Relaxed structures from a DFT study of Zr at the coincidence interface of Cu(111) with Al-terminated wurtzite AlN(0001)

They can include metastable forms and reference structures, such as a clean host or a free molecule. Learned potentials proposed many of the starting structures, and made any amorphous part.

A periodic cell (Al36Cu90N36Zr), relaxed in r2SCAN with the first 31 atoms held:
163
Lattice="8.849 2.1896 0 -6.3207 6.5687 0 0 0 24.834" pbc="T T T"
Al -0.415 1.695 21.163
Al 2.532 2.424 21.188
Al 5.483 3.158 21.188
Al -2.521 3.887 21.188
Al 0.422 4.62 21.188
Al 3.372 5.347 21.188
Al -4.635 6.074 21.163
Al -1.684 6.802 21.188
Al 1.267 7.54 21.163
N 2.532 8.752 21.696
N -2.098 2.185 21.773
N 0.848 2.913 21.769
N 1.684 5.836 21.773
N 4.638 6.561 21.769
N -3.369 7.286 21.773
N -0.419 8.024 21.769
N 3.796 3.643 21.854
N -1.261 5.103 21.875
Cu 6.308 2.039 23.657
Cu -1.423 2.164 23.677
Cu 3.806 2.225 23.672
Cu 1.15 2.269 23.657
Cu 2.563 4.343 23.672
Cu 5.019 4.361 23.672
Cu 1.365 6.432 23.677
Cu 3.929 6.621 23.657
Cu -3.725 6.712 23.677
Cu 2.532 8.752 23.653
Cu -0.07 4.348 23.751
Cu -2.51 4.449 23.751
Cu -1.202 6.512 23.751
Cu -0.022 1.454 0.848
Cu -5.039 5.851 0.848
Cu 1.277 7.996 0.848
Cu 5.041 1.443 0.896
Cu 2.503 1.488 0.878
Cu -1.272 3.618 0.931
Cu 3.796 3.641 0.904
Cu 6.307 3.597 0.878
Cu 1.269 3.661 0.896
Cu 0.028 5.832 0.931
Cu 2.577 5.836 0.878
Cu 5.077 5.819 0.896
Cu -2.539 5.852 0.932
Cu 1.258 0.719 2.93
Cu 7.585 2.893 2.928
Cu 2.54 7.286 2.929
Cu -2.531 2.893 2.963
Cu 0.005 2.9 2.958
Cu 2.53 2.906 2.963
Cu 5.056 2.903 2.962
Cu -3.794 5.091 2.958
Cu -1.262 5.092 2.971
Cu 1.277 5.095 2.963
Cu 3.797 5.093 2.961
Cu -2.533 7.291 2.966
Cu 0.002 7.287 2.959
Cu -1.27 2.152 4.989
Cu 1.261 2.175 5.013
Cu 3.792 2.171 5.024
Cu 6.315 2.165 5.014
Cu -2.532 4.359 5.02
Cu 0 4.357 5.019
Cu 2.528 4.358 5.023
Cu 5.053 4.36 5.023
Cu -1.265 6.549 5.021
Cu 3.797 6.549 5.015
Cu -3.807 6.561 4.991
Cu 1.279 6.553 4.992
Cu 2.527 8.739 4.989
Cu -0.006 1.429 7.053
Cu 5.046 1.424 7.095
Cu 2.516 1.452 7.07
Cu -1.272 3.593 7.058
Cu 1.253 3.635 7.094
Cu 3.787 3.625 7.081
Cu 6.305 3.611 7.069
Cu -5.067 5.821 7.054
Cu -2.559 5.833 7.059
Cu 0.025 5.827 7.058
Cu 2.543 5.813 7.069
Cu 5.064 5.816 7.096
Cu 1.266 8.007 7.052
Cu 1.276 0.677 9.109
Cu 0.075 2.834 9.144
Cu 7.595 2.923 9.106
Cu -3.892 5.043 9.146
Cu 2.49 7.273 9.106
Cu 0.007 7.372 9.144
Cu -2.57 2.809 9.166
Cu 2.53 2.923 9.155
Cu 5.022 2.885 9.155
Cu 1.35 5.095 9.165
Cu 3.807 5.06 9.155
Cu -2.592 7.346 9.168
Zr -1.272 5.084 9.331
Cu 2.523 8.73 11.126
Cu 1.281 2.13 11.223
Cu -1.246 2.184 11.196
Cu 6.331 2.2 11.218
Cu -3.791 6.51 11.201
Cu 3.746 6.537 11.223
Cu 1.227 6.551 11.194
Cu 3.79 2.173 11.302
Cu 2.526 4.345 11.303
Cu 5.043 4.353 11.3
Cu -2.581 4.295 11.504
Cu 0.069 4.339 11.497
Cu -1.293 6.618 11.499
Al 2.963 0.742 13.592
Al 5.911 1.464 13.617
Al 0.853 2.898 13.618
Al 3.795 3.641 13.593
Al 6.721 4.37 13.593
Al 1.7 5.812 13.591
Al 4.621 6.563 13.619
Al 2.531 8.752 13.615
Al -1.261 5.1 13.667
N 1.274 7.521 14.25
N -0.434 1.697 14.251
N 2.537 2.426 14.272
N 5.476 3.159 14.271
N -2.535 3.887 14.261
N 0.427 4.606 14.261
N 3.372 5.339 14.271
N -4.625 6.088 14.252
N -1.677 6.81 14.261
Al -0.424 1.697 16.158
Al 2.536 2.425 16.165
Al 5.479 3.159 16.164
Al -2.532 3.884 16.167
Al 0.428 4.61 16.167
Al 3.371 5.342 16.164
Al -4.629 6.08 16.159
Al -1.68 6.81 16.167
Al 1.269 7.53 16.157
N 0.847 2.909 16.773
N 3.795 3.642 16.779
N 6.742 4.376 16.776
N -1.261 5.101 16.766
N 1.686 5.827 16.776
N 4.634 6.562 16.772
N -3.363 7.292 16.776
N -0.416 8.024 16.772
N 2.531 8.751 16.762
Al -2.105 2.186 18.674
Al 0.848 2.912 18.673
Al 3.796 3.643 18.67
Al -1.261 5.102 18.665
Al 1.686 5.83 18.674
Al 4.637 6.561 18.673
Al -3.365 7.291 18.675
Al -0.419 8.024 18.673
Al 2.531 8.752 18.665
N -0.419 1.7 19.262
N 2.537 2.428 19.287
N 5.477 3.16 19.287
N -2.522 3.893 19.287
N 0.418 4.615 19.287
N 3.373 5.34 19.287
N -4.629 6.075 19.262
N -1.678 6.8 19.287
N 1.265 7.533 19.262

A periodic cell (Al36Cu90N36Zr), relaxed in r2SCAN with the first 31 atoms held:
163
Lattice="8.849 2.1896 0 -6.3207 6.5687 0 0 0 24.834" pbc="T T T"
Al -0.415 1.695 21.163
Al 2.532 2.424 21.188
Al 5.483 3.158 21.188
Al -2.521 3.887 21.188
Al 0.422 4.62 21.188
Al 3.372 5.347 21.188
Al -4.635 6.074 21.163
Al -1.684 6.802 21.188
Al 1.267 7.54 21.163
N 2.532 8.752 21.696
N -2.098 2.185 21.773
N 0.848 2.913 21.769
N 1.684 5.836 21.773
N 4.638 6.561 21.769
N -3.369 7.286 21.773
N -0.419 8.024 21.769
N 3.796 3.643 21.854
N -1.261 5.103 21.875
Cu 6.308 2.039 23.657
Cu -1.423 2.164 23.677
Cu 3.806 2.225 23.672
Cu 1.15 2.269 23.657
Cu 2.563 4.343 23.672
Cu 5.019 4.361 23.672
Cu 1.365 6.432 23.677
Cu 3.929 6.621 23.657
Cu -3.725 6.712 23.677
Cu 2.532 8.752 23.653
Cu -0.07 4.348 23.751
Cu -2.51 4.449 23.751
Cu -1.202 6.512 23.751
Cu -5.018 5.865 0.85
Cu 0 1.465 0.851
Cu 2.527 1.503 0.879
Cu 5.065 1.458 0.898
Cu -1.249 3.632 0.934
Cu 6.333 3.61 0.882
Cu 1.292 3.675 0.895
Cu 3.818 3.656 0.902
Cu 0.053 5.849 0.93
Cu 2.604 5.85 0.872
Cu 5.099 5.83 0.898
Cu -2.512 5.869 0.929
Cu 1.301 8.018 0.853
Cu 1.306 0.744 2.933
Cu 7.633 2.93 2.947
Cu -3.744 5.122 2.95
Cu 2.58 7.311 2.93
Cu -2.483 2.924 2.969
Cu 0.051 2.927 2.958
Cu 2.575 2.934 2.961
Cu 5.102 2.933 2.96
Cu -1.215 5.126 2.97
Cu 1.325 5.126 2.961
Cu 3.844 5.122 2.963
Cu -2.486 7.321 2.97
Cu 0.049 7.32 2.96
Cu -1.2 2.21 5.015
Cu 1.332 2.207 5.01
Cu 3.865 2.215 5.026
Cu 6.385 2.218 5.021
Cu -2.46 4.406 5.02
Cu 0.068 4.4 5.011
Cu 2.6 4.397 5.015
Cu 5.122 4.401 5.025
Cu -6.256 6.579 4.992
Cu -3.733 6.599 5.002
Cu -1.194 6.598 5.024
Cu 1.333 6.591 5.006
Cu 3.871 6.597 4.996
Cu 0.077 1.468 7.043
Cu 2.642 5.876 7.033
Cu 2.617 1.505 7.079
Cu 5.144 1.496 7.101
Cu -1.18 3.682 7.075
Cu 1.351 3.676 7.061
Cu 3.879 3.681 7.093
Cu 6.4 3.688 7.092
Cu -4.967 5.872 7.061
Cu -2.456 5.891 7.06
Cu 0.085 5.871 7.068
Cu 5.156 5.874 7.083
Cu 1.339 8.051 7.072
Cu 1.381 0.773 9.102
Cu 0.11 2.923 9.093
Cu 7.673 2.943 9.117
Cu -3.683 5.15 9.128
Cu -1.194 5.17 9.115
Cu 1.414 5.172 9.069
Cu 3.927 5.152 9.127
Cu 2.637 7.341 9.095
Cu -2.398 2.973 9.182
Cu 2.62 2.985 9.17
Cu 5.156 2.971 9.159
Cu 0.087 7.309 9.174
Cu -2.43 7.365 9.156
Cu 0.154 0.08 11.13
Cu -1.125 2.143 11.248
Cu 6.424 2.218 11.217
Cu -3.662 6.577 11.191
Cu 3.895 6.645 11.177
Cu 1.435 6.741 11.243
Cu 1.461 2.156 11.266
Cu 3.905 2.277 11.285
Cu -2.48 4.412 11.344
Cu 5.24 4.43 11.283
Zr 0.183 4.455 11.307
Cu 2.788 4.485 11.275
Cu -1.232 6.687 11.361
Al 2.931 0.734 13.604
Al 0.824 2.801 13.633
Al 3.766 3.627 13.592
Al 6.719 4.375 13.606
Al -1.389 5.128 13.643
Al 1.697 5.822 13.576
Al 4.612 6.542 13.608
Al -0.449 7.99 13.605
Al 2.487 8.719 13.627
N 0.364 4.576 14.091
N 5.459 3.141 14.244
N -4.657 6.066 14.248
N -0.468 1.65 14.293
N 2.516 2.413 14.289
N -2.578 3.865 14.301
N 3.351 5.327 14.267
N -1.727 6.818 14.302
N 1.234 7.501 14.268
Al 0.395 4.596 16.098
Al -0.451 1.673 16.18
Al 2.518 2.412 16.173
Al 5.461 3.146 16.15
Al -2.561 3.869 16.181
Al 3.354 5.33 16.158
Al -4.652 6.064 16.16
Al -1.709 6.807 16.183
Al 1.242 7.519 16.163
N 0.821 2.91 16.748
N 1.653 5.8 16.744
N 3.779 3.631 16.775
N 6.717 4.36 16.785
N -1.274 5.088 16.75
N 4.608 6.551 16.785
N -3.394 7.28 16.79
N -0.439 8.017 16.78
N 2.512 8.73 16.776
Al 0.834 2.913 18.662
Al 3.786 3.636 18.667
Al 6.73 4.368 18.679
Al -1.268 5.094 18.658
Al 1.669 5.817 18.659
Al 4.623 6.554 18.679
Al -3.38 7.284 18.682
Al -0.431 8.019 18.676
Al 2.521 8.741 18.673
N -0.427 1.696 19.258
N 2.523 2.425 19.283
N 5.464 3.154 19.293
N -2.532 3.888 19.285
N 0.406 4.609 19.286
N 3.357 5.333 19.284
N -4.64 6.067 19.27
N -1.689 6.792 19.285
N 1.253 7.52 19.259

A periodic cell (Al36Cu90N36Zr), relaxed in r2SCAN with the first 31 atoms held:
163
Lattice="8.849 2.1896 0 -6.3207 6.5687 0 0 0 24.834" pbc="T T T"
Al -0.415 1.695 21.163
Al 2.532 2.424 21.188
Al 5.483 3.158 21.188
Al -2.521 3.887 21.188
Al 0.422 4.62 21.188
Al 3.372 5.347 21.188
Al -4.635 6.074 21.163
Al -1.684 6.802 21.188
Al 1.267 7.54 21.163
N 2.532 8.752 21.696
N -2.098 2.185 21.773
N 0.848 2.913 21.769
N 1.684 5.836 21.773
N 4.638 6.561 21.769
N -3.369 7.286 21.773
N -0.419 8.024 21.769
N 3.796 3.643 21.854
N -1.261 5.103 21.875
Cu 6.308 2.039 23.657
Cu -1.423 2.164 23.677
Cu 3.806 2.225 23.672
Cu 1.15 2.269 23.657
Cu 2.563 4.343 23.672
Cu 5.019 4.361 23.672
Cu 1.365 6.432 23.677
Cu 3.929 6.621 23.657
Cu -3.725 6.712 23.677
Cu 2.532 8.752 23.653
Cu -0.07 4.348 23.751
Cu -2.51 4.449 23.751
Cu -1.202 6.512 23.751
Cu -0.043 1.448 0.847
Cu 5.014 1.438 0.895
Cu 2.473 1.484 0.877
Cu -1.302 3.618 0.926
Cu 3.77 3.636 0.9
Cu 6.281 3.587 0.871
Cu 1.246 3.658 0.897
Cu -5.069 5.846 0.852
Cu -2.566 5.846 0.931
Cu 0.001 5.827 0.933
Cu 2.55 5.835 0.883
Cu 5.048 5.816 0.895
Cu 1.252 7.994 0.851
Cu 1.213 0.707 2.939
Cu -0.05 2.898 2.946
Cu 7.545 2.893 2.927
Cu 2.48 7.277 2.945
Cu -2.583 2.877 2.95
Cu 2.479 2.9 2.957
Cu 5.006 2.893 2.957
Cu -3.849 5.082 2.956
Cu -1.316 5.083 2.971
Cu 1.224 5.088 2.97
Cu 3.745 5.086 2.961
Cu -2.585 7.281 2.963
Cu -0.049 7.278 2.957
Cu -1.339 2.159 4.999
Cu 1.177 2.169 4.985
Cu 3.719 2.161 5.01
Cu 6.263 2.166 4.987
Cu -2.612 4.327 4.997
Cu 2.45 4.346 5.021
Cu 4.972 4.343 5.017
Cu -0.081 4.352 5.027
Cu -3.868 6.536 5.006
Cu -1.339 6.535 5.019
Cu 1.186 6.537 5.02
Cu 3.713 6.536 5.019
Cu 2.462 8.728 5.004
Cu 2.404 1.439 7.035
Cu 4.985 1.438 7.042
Cu -0.105 1.431 7.053
Cu -1.374 3.602 7.08
Cu 1.15 3.623 7.076
Cu 3.681 3.6 7.085
Cu 6.221 3.621 7.053
Cu -5.14 5.8 7.085
Cu -2.632 5.758 7.053
Cu -0.116 5.803 7.108
Cu 2.421 5.794 7.078
Cu 4.941 5.782 7.085
Cu 1.184 7.995 7.054
Cu 1.048 0.653 9.121
Cu -0.114 2.856 9.132
Cu 2.348 2.94 9.148
Cu 7.42 2.896 9.097
Cu 4.938 2.979 9.13
Cu 2.416 7.23 9.121
Cu -0.039 7.28 9.133
Cu -2.646 2.903 9.15
Cu -3.958 4.967 9.184
Cu -1.319 4.997 9.199
Cu 3.631 5.041 9.162
Cu 1.135 5.085 9.175
Zr -2.657 7.243 9.293
Cu 2.318 8.701 11.137
Cu -1.411 2.146 11.182
Cu 1.114 2.119 11.177
Cu 6.137 2.154 11.17
Cu 1.072 6.529 11.243
Cu -0.146 4.317 11.324
Cu 2.356 4.336 11.32
Cu -2.682 4.353 11.306
Cu 4.91 4.368 11.283
Cu 3.579 6.507 11.258
Cu 3.617 2.219 11.418
Cu -4.07 6.459 11.401
Cu -1.407 6.542 11.522
Al -2.093 2.187 13.599
Al 0.877 2.926 13.587
Al 3.827 3.674 13.608
Al -4.18 4.386 13.598
Al -1.217 5.076 13.639
Al 1.723 5.824 13.604
Al -6.277 6.569 13.609
Al -0.366 8.017 13.613
Al 3.013 0.748 13.653
N -0.393 1.707 14.241
N 2.566 2.443 14.263
N 5.51 3.151 14.258
N -2.505 3.886 14.264
N 0.466 4.61 14.281
N 3.408 5.367 14.272
N -4.585 6.095 14.255
N -1.629 6.798 14.263
N 1.313 7.535 14.259
Al -0.396 1.703 16.15
Al 2.558 2.435 16.164
Al 5.505 3.159 16.157
Al -2.507 3.888 16.164
Al 0.454 4.613 16.171
Al 3.397 5.355 16.165
Al -4.604 6.082 16.165
Al -1.648 6.805 16.169
Al 1.295 7.535 16.161
N -2.083 2.186 16.77
N 0.872 2.911 16.777
N 3.821 3.65 16.772
N -4.188 4.379 16.777
N -1.238 5.101 16.773
N 1.711 5.833 16.78
N -6.293 6.568 16.762
N -3.335 7.299 16.769
N -0.393 8.026 16.773
Al -2.092 2.187 18.671
Al 0.861 2.914 18.675
Al 3.81 3.646 18.666
Al -4.198 4.373 18.676
Al -1.248 5.103 18.669
Al 1.699 5.832 18.676
Al -6.305 6.566 18.666
Al -3.35 7.294 18.671
Al -0.406 8.026 18.674
N -0.408 1.702 19.263
N 2.551 2.431 19.286
N 5.488 3.163 19.286
N -2.51 3.892 19.289
N 0.431 4.617 19.289
N 3.386 5.341 19.288
N -4.615 6.078 19.261
N -1.667 6.802 19.287
N 1.277 7.536 19.262

A periodic cell (Al36Cu90N36Zr), relaxed in r2SCAN with the first 31 atoms held:
163
Lattice="8.849 2.1896 0 -6.3207 6.5687 0 0 0 24.834" pbc="T T T"
Al -0.415 1.695 21.163
Al 2.532 2.424 21.188
Al 5.483 3.158 21.188
Al -2.521 3.887 21.188
Al 0.422 4.62 21.188
Al 3.372 5.347 21.188
Al -4.635 6.074 21.163
Al -1.684 6.802 21.188
Al 1.267 7.54 21.163
N 2.532 8.752 21.696
N -2.098 2.185 21.773
N 0.848 2.913 21.769
N 1.684 5.836 21.773
N 4.638 6.561 21.769
N -3.369 7.286 21.773
N -0.419 8.024 21.769
N 3.796 3.643 21.854
N -1.261 5.103 21.875
Cu 6.308 2.039 23.657
Cu -1.423 2.164 23.677
Cu 3.806 2.225 23.672
Cu 1.15 2.269 23.657
Cu 2.563 4.343 23.672
Cu 5.019 4.361 23.672
Cu 1.365 6.432 23.677
Cu 3.929 6.621 23.657
Cu -3.725 6.712 23.677
Cu 2.532 8.752 23.653
Cu -0.07 4.348 23.751
Cu -2.51 4.449 23.751
Cu -1.202 6.512 23.751
Cu -5.005 5.848 0.848
Cu 0.02 1.443 0.853
Cu 5.081 1.438 0.901
Cu 2.54 1.482 0.879
Cu -1.234 3.611 0.932
Cu 3.834 3.633 0.901
Cu 6.349 3.589 0.88
Cu 1.307 3.656 0.893
Cu -2.497 5.846 0.934
Cu 0.066 5.827 0.929
Cu 2.616 5.829 0.87
Cu 5.119 5.812 0.891
Cu 1.315 7.995 0.852
Cu 1.338 0.701 2.94
Cu 7.661 2.887 2.941
Cu -3.724 5.082 2.949
Cu 3.881 5.083 2.945
Cu 2.605 7.266 2.925
Cu -2.454 2.882 2.966
Cu 0.081 2.888 2.956
Cu 2.606 2.893 2.955
Cu 5.132 2.891 2.962
Cu -1.185 5.082 2.972
Cu 1.351 5.083 2.961
Cu -2.455 7.277 2.969
Cu 0.077 7.277 2.963
Cu 1.376 2.15 5.002
Cu -1.157 2.153 5.009
Cu 3.906 2.155 5.021
Cu 6.431 2.156 5.02
Cu 0.11 4.342 5.018
Cu 2.658 4.345 4.99
Cu 5.171 4.344 5.024
Cu -2.433 4.356 5.001
Cu -6.217 6.513 4.976
Cu -3.685 6.54 5.012
Cu -1.154 6.532 5.032
Cu 1.369 6.523 5.015
Cu 3.899 6.531 4.999
Cu 0.14 1.383 7.031
Cu 1.441 3.616 7.037
Cu -4.913 5.785 7.049
Cu 2.668 1.428 7.08
Cu 5.2 1.416 7.086
Cu -1.157 3.624 7.058
Cu 3.955 3.603 7.075
Cu 6.473 3.61 7.095
Cu -2.397 5.811 7.086
Cu 0.137 5.772 7.109
Cu 2.679 5.788 7.056
Cu 5.191 5.799 7.069
Cu 1.398 7.963 7.06
Cu 1.531 0.614 9.114
Cu 7.74 2.789 9.127
Cu -3.601 5.016 9.133
Cu 3.946 5.046 9.125
Cu 2.729 7.261 9.095
Cu -2.441 2.832 9.175
Cu 2.805 2.875 9.159
Cu 5.26 2.856 9.164
Cu -1.157 5.132 9.199
Cu 1.468 5.145 9.156
Cu 0.151 7.236 9.155
Cu -2.344 7.278 9.163
Zr 0.185 2.882 9.288
Cu -6.081 6.499 11.126
Cu 6.558 2.132 11.242
Cu 2.732 4.3 11.229
Cu -3.54 6.443 11.214
Cu 1.494 6.537 11.2
Cu 4.004 6.488 11.164
Cu 4.045 2.103 11.315
Cu -2.288 4.267 11.296
Cu 5.266 4.306 11.307
Cu -1.028 6.511 11.318
Cu 1.59 2.042 11.373
Cu -1.019 2.046 11.456
Cu 0.251 4.375 11.504
Al 2.912 0.744 13.594
Al 5.85 1.454 13.603
Al 8.785 2.185 13.61
Al 3.748 3.641 13.579
Al -1.314 5.123 13.614
Al 1.65 5.83 13.604
Al 4.602 6.581 13.598
Al 0.776 2.908 13.652
Al 6.645 4.379 13.654
N 3.338 5.351 14.244
N -4.683 6.093 14.245
N -0.495 1.698 14.265
N 2.473 2.438 14.26
N 5.412 3.146 14.285
N -2.574 3.906 14.271
N 0.374 4.621 14.256
N -1.732 6.816 14.268
N 1.216 7.531 14.261
Al 3.341 5.348 16.148
Al -0.464 1.698 16.173
Al 2.495 2.43 16.161
Al 5.436 3.155 16.174
Al -2.563 3.897 16.169
Al 0.389 4.62 16.164
Al -4.667 6.082 16.152
Al -1.716 6.814 16.163
Al 1.23 7.537 16.162
N 2.92 0.729 16.772
N 5.868 1.456 16.781
N 8.818 2.186 16.766
N 0.809 2.917 16.769
N 3.754 3.648 16.776
N 6.701 4.38 16.776
N -1.293 5.109 16.774
N 1.657 5.831 16.768
N 4.6 6.567 16.771
Al 5.882 1.456 18.677
Al 0.828 2.916 18.672
Al 3.774 3.646 18.668
Al 6.723 4.379 18.675
Al -1.28 5.106 18.669
Al 1.669 5.832 18.67
Al 4.617 6.563 18.671
Al -3.384 7.293 18.671
Al 2.513 8.753 18.668
N -0.438 1.703 19.261
N 2.518 2.43 19.286
N 5.457 3.163 19.288
N -2.54 3.895 19.288
N 0.402 4.618 19.287
N 3.356 5.343 19.288
N -4.645 6.076 19.262
N -1.698 6.803 19.289
N 1.248 7.534 19.262

A periodic cell (Al36Cu90N36Zr), relaxed in r2SCAN with the first 31 atoms held:
163
Lattice="8.849 2.1896 0 -6.3207 6.5687 0 0 0 24.834" pbc="T T T"
Al -0.415 1.695 21.163
Al 2.532 2.424 21.188
Al 5.483 3.158 21.188
Al -2.521 3.887 21.188
Al 0.422 4.62 21.188
Al 3.372 5.347 21.188
Al -4.635 6.074 21.163
Al -1.684 6.802 21.188
Al 1.267 7.54 21.163
N 2.532 8.752 21.696
N -2.098 2.185 21.773
N 0.848 2.913 21.769
N 1.684 5.836 21.773
N 4.638 6.561 21.769
N -3.369 7.286 21.773
N -0.419 8.024 21.769
N 3.796 3.643 21.854
N -1.261 5.103 21.875
Cu 6.308 2.039 23.657
Cu -1.423 2.164 23.677
Cu 3.806 2.225 23.672
Cu 1.15 2.269 23.657
Cu 2.563 4.343 23.672
Cu 5.019 4.361 23.672
Cu 1.365 6.432 23.677
Cu 3.929 6.621 23.657
Cu -3.725 6.712 23.677
Cu 2.532 8.752 23.653
Cu -0.07 4.348 23.751
Cu -2.51 4.449 23.751
Cu -1.202 6.512 23.751
Cu -0.014 1.444 0.851
Cu 5.045 1.435 0.895
Cu 2.505 1.479 0.877
Cu -1.265 3.611 0.925
Cu 3.8 3.633 0.898
Cu 6.313 3.586 0.876
Cu 1.273 3.653 0.894
Cu -5.04 5.843 0.85
Cu -2.539 5.848 0.927
Cu 0.033 5.825 0.93
Cu 2.582 5.83 0.876
Cu 5.08 5.806 0.889
Cu 1.283 7.993 0.853
Cu 1.269 0.696 2.937
Cu 7.597 2.884 2.94
Cu -3.79 5.065 2.943
Cu 2.539 7.269 2.941
Cu -2.512 2.879 2.95
Cu 0.015 2.886 2.955
Cu 2.538 2.889 2.952
Cu 5.068 2.885 2.952
Cu -1.26 5.083 2.96
Cu 1.283 5.082 2.961
Cu 3.805 5.075 2.953
Cu -2.525 7.273 2.962
Cu 0.011 7.273 2.959
Cu -1.245 2.149 5.012
Cu 1.278 2.142 4.998
Cu 3.808 2.146 5.005
Cu 6.333 2.151 5.012
Cu -2.517 4.336 5.011
Cu -0.003 4.346 4.999
Cu 2.539 4.331 5.003
Cu 5.083 4.343 4.989
Cu -3.784 6.505 4.984
Cu -1.256 6.531 5.024
Cu 1.27 6.523 5.015
Cu 3.797 6.515 5.006
Cu 2.54 8.713 5.003
Cu 2.546 1.369 7.028
Cu 1.25 3.607 7.04
Cu 3.836 3.609 7.031
Cu 0.029 1.409 7.07
Cu 5.061 1.416 7.085
Cu -1.259 3.603 7.086
Cu 6.351 3.606 7.062
Cu -5.047 5.759 7.054
Cu -2.514 5.773 7.082
Cu -0.005 5.792 7.087
Cu 2.532 5.76 7.071
Cu 5.078 5.786 7.066
Cu 1.272 7.971 7.06
Cu 1.263 0.571 9.108
Cu -0.068 2.824 9.148
Cu 7.622 2.844 9.107
Cu 5.162 2.88 9.131
Cu -3.751 5.054 9.145
Cu 3.827 5.126 9.126
Cu 2.517 7.203 9.104
Cu 0.009 7.255 9.148
Cu -2.546 2.867 9.156
Cu -1.243 5.008 9.201
Cu 1.213 5.097 9.152
Cu -2.431 7.167 9.155
Zr 2.554 2.85 9.285
Cu 2.523 8.653 11.135
Cu -1.282 2.093 11.214
Cu 6.352 2.108 11.202
Cu -3.767 6.491 11.213
Cu 1.278 6.5 11.216
Cu 3.803 6.52 11.197
Cu -2.52 4.287 11.338
Cu 0.034 4.264 11.303
Cu 5.042 4.3 11.253
Cu -1.22 6.465 11.316
Cu 1.189 1.997 11.352
Cu 3.899 2.06 11.424
Cu 2.535 4.382 11.424
Al -0.006 0.024 13.619
Al 2.954 0.742 13.622
Al 3.797 3.653 13.627
Al -4.209 4.397 13.593
Al 6.72 4.392 13.598
Al -1.265 5.116 13.598
Al 1.69 5.846 13.619
Al -0.435 8.021 13.6
Al 0.829 2.944 13.655
N -0.44 1.721 14.268
N 2.522 2.443 14.271
N 5.479 3.163 14.264
N -2.532 3.905 14.255
N 0.416 4.642 14.274
N 3.379 5.362 14.26
N -4.639 6.095 14.255
N -1.689 6.81 14.274
N 1.261 7.553 14.252
Al -0.429 1.709 16.17
Al 2.528 2.435 16.172
Al 5.479 3.165 16.163
Al -2.531 3.898 16.157
Al 0.418 4.629 16.172
Al 3.372 5.356 16.162
Al -4.636 6.086 16.161
Al -1.685 6.813 16.168
Al 1.261 7.546 16.158
N -0.002 0.004 16.766
N 2.951 0.732 16.776
N 5.897 1.463 16.776
N -2.115 2.197 16.777
N 0.843 2.924 16.776
N 3.792 3.653 16.773
N -4.215 4.381 16.773
N -1.267 5.11 16.779
N 1.686 5.842 16.773
Al 5.898 1.46 18.674
Al -2.109 2.193 18.674
Al 0.846 2.92 18.676
Al 3.794 3.649 18.668
Al -1.264 5.107 18.671
Al 1.685 5.837 18.672
Al -6.32 6.567 18.668
Al 4.636 6.565 18.673
Al -3.367 7.296 18.675
N -0.421 1.706 19.262
N 2.536 2.434 19.287
N 5.474 3.165 19.288
N -2.525 3.896 19.291
N 0.417 4.622 19.289
N 3.371 5.345 19.287
N -4.631 6.079 19.263
N -1.681 6.805 19.29
N 1.262 7.538 19.263
